With DFT-r2SCAN, we obtain for Zr2Ti2IrCu (P4/mmm) (1 + 1 superlattice) a formation energy from the elements of -0.4 eV/atom.